Within LAK with a full core hole on r2SCAN geometries, an O atom (of a hydroxyl; neighbours Zn at 1.94 Å (which has 4 O), In at 2.15 Å (5 O), In at 2.30 Å (5 O); H at 1.016 Å; 1.02 Å from the defect) at interstitial H (charge +1; as a hydroxyl; nearest metals In at 2.5 Å, Ga at 2.5 Å, Zn at 2.5 Å, In at 2.5 Å and In at 3.0 Å) in am-InGaZnO₄ (1 eV broadening, energies calibrated against the measured ZnO peak) (remark: not checked against measurements; a learned potential made the glass) is found to have an absolute height of the 1st of 2 peaks in the oxygen K-edge absorption spectrum of 1.00 Mb and a σ_peak (O K-edge, 2nd of 2 peaks) of 1.15 Mb.